DFT results

## GaGeSbSe (space group P3m1)
r²SCAN+rVV10 and r²SCAN results
vibrational frequency with the highest IR intensity: 189 cm^-1
IIR of the strongest band: 363 km/mol
total infrared absorption intensity: 401 km/mol
ωLO,max: 297 cm^-1

## AlNiS2 (space group I212121, orthorhombic)
r²SCAN+U results
remark: without LO-TO splitting
highest phonon wavenumber at q = 0 (without LO–TO splitting): 443 cm^-1

## Ta7Cu3O19 (space group P63/m, hexagonal), Cu 2p core electrons, reference: copper, in space group 225
DFT-r2SCAN results
binding energy with respect to the top of the valence band: 932.08 eV
XPS chemical shift: -0.62 eV
core-level binding energy shift due to initial-state effects: -2.04 eV
final-state relaxation component of ΔBE: 1.42 eV

## FeTiSbO6 (space group P42nm)
r²SCAN+U results
ΔE_hull: 6 meV atom⁻¹
crystal density: 5.44 g/cc
DFT+SOC formation energy: -2.219 eV per atom

## FeMg2SrH8 (space group P-3m1, trigonal), T = 300 K
DFT-r2SCAN results
lattice thermal conductivity along the a axis within a single 100 nm grain: 6.0 W/(m·K)
single-grain lattice thermal conductivity κl (b axis, 100 nm grain): 6.0 W/(m·K)
intragrain lattice thermal conductivity along c for a grain size of 100 nm: 2.8 W/(m·K)

## ScBi3S6 (space group R-3, rhombohedral)
r²SCAN+rVV10 results
average vibrational frequency of the bismuth atoms: 74 cm^-1
average vibrational frequency of the scandium atoms: 204 cm^-1
average vibrational frequency of the sulfur atoms: 204 cm^-1

## MoTaSr2O6 (space group I4/m, tetragonal)
r²SCAN+U results
ΔHf: -3.10 eV per atom

## silicon(IV) oxide (space group C222, orthorhombic)
DFT-r2SCAN results
elastic constant C11: 64.3 GPa
elastic constant C12: 33.3 GPa
elastic constant C13: -11.4 GPa
elastic constant C22: 83.3 GPa
elastic constant C23: -21.4 GPa
elastic constant C33: 53.2 GPa

## tetragonal barium tungsten oxide
DFT-r2SCAN results
conduction band edge slope dE_c/dT at 300 K with fixed lattice parameters: -0.80 meV/K
CBM ZPR (fixed lattice): -356 meV
electron–phonon renormalisation of the conduction band minimum at 300 K with fixed lattice parameters: -503 meV

## matlockite-type yttrium oxide chloride
DFT-r2SCAN results
1D u_rms(Y) at 298 K: 0.078 Å
1D u_rms(O) at 298 K: 0.082 Å
1D u_rms(Cl) at 298 K: 0.114 Å

## SrVO6P (space group P21/c, monoclinic), conduction-band electrons
r²SCAN + spin-orbit coupling results
remark: The electrons are so heavy that they may hop rather than move in bands, which the calculation assumes
Seebeck coefficient S at T = 300 K and doping concentration 1e+18 cm⁻³: -726 μV K⁻¹
Seebeck coefficient S at T = 300 K and doping concentration 1e+19 cm⁻³: -527 μV K⁻¹
Seebeck coefficient S at T = 300 K and doping concentration 1e+20 cm⁻³: -329 μV K⁻¹
Seebeck coefficient S at T = 300 K and doping concentration 1e+21 cm⁻³: -136 μV K⁻¹

## Ga8As7N (space group F-43m)
r²SCAN + spin-orbit coupling results
remark: The undoped crystal's own electrons and holes change the coefficient by 10 μV/K or more up to 10²⁰ per cm³ at 300 K, up to 10²⁰ at 600 K and up to 10²⁰ at 900 K, and the second set's often at heavier doping and lower temperature too. Those values, of which some even have their sign reversed, hang on the overlap, and on giving electrons and holes the same relaxation time. r2SCAN can close a real gap. HSE06 gives these bands no gap
equilibrium electron-hole pair density of the undoped crystal at 300 K: 4.6e+19 cm⁻³
equilibrium electron-hole pair density of the undoped crystal at 600 K: 9.2e+19 cm⁻³
equilibrium electron-hole pair density of the undoped crystal at 900 K: 1.4e+20 cm⁻³